First-principles data

DFT-r2SCAN run on GdAgTi2O6 in Pmn21 finished: ΔH_f = -2.95 eV per atom
DFT-r2SCAN run on (110) As8Ga6SiZn surface in F-43m finished: E_surf = 0.68 J/m^2